PBEsol ΔSCF on r²SCAN geometries predicts that a W vacancy defect in 2H-tungsten(IV) selenide (P6₃/mmc, no. 194) (2H polytype, at the measured lattice, charge 0, atom: W with 6 Se at 2.44 to 2.56 Å, 3.3 Å from the defect) (remark: such values missed their lab check, which had only other elements; the ground state's spin is unsure; less sure, as charge may have moved towards the hole) has a W 4f binding energy shift with respect to the pristine bulk of 0.10 eV.